α-cristobalite SiO2(101) with 4.9 F per nm², ligand transfer F* + Al(CH3)2(OCH3) → OCH3* + AlF(CH3)2, which hands OCH3 to a top Si atom (originally bonded to 3 O and 1 F), 1.63 nm² cell
functional: RPBE//r2SCAN+rVV10
remark: not checked against measurements
reactant adsorption energy before reaction (negative means binding): 0.16 eV
ΔEr from isolated reactants to desorbed products: -0.26 eV

bare AlN(10-10), Co atom (bonded to 7 C, and to Al of the surface) of intact adsorbed CoCp(CO)2, coverage 1.08 per nm²
functional: r2SCAN on r2SCAN+rVV10 geometries
initial-state Bader charge of Co (no core hole): 0.38 e
Bader charge of Co with the core hole (hole charge included): 0.31 e
Bader electron gain ΔN of the adsorbate in response to core ionization (overestimates the transferred charge): 0.31

IrO2 (P42/mnm), B migration by the interstitial mechanism, at the highest saddle for diffusion along [001], B next to 4 O
functional: DFT-r2SCAN
net Bader charge of boron: 2.23 e
volume of the B atom's Bader basin: 1.7 Å^3

amorphous In-Ga oxide (In:Ga = 1:1), In atom (bonded to 5 O; 3.60 Å from the defect) at an O vacancy holding one H (charge -1; as H on metal; the missing O was bonded to 1 In and 3 Ga; nearest metals In at 1.5 Å, Ga at 1.7 Å, Ga at 2.1 Å, Ga at 2.7 Å and Ga at 3.0 Å)
functional: DFT-r2SCAN
remark: not checked against measurements; a learned potential made the glass; metals trap two of the electrons, and in HSE06 such forms are almost never as stable as charge +1; includes a lasting rearrangement of the glass; without the cell's charged background, about 0.2 eV higher per unit of positive charge; with the core hole its sign may differ
initial-state chemical shift of the In 1s binding energy from its mean in the defect-free film: 0.10 eV
In 1s BE shift (initial state only, same atom, defective minus pristine): -0.07 eV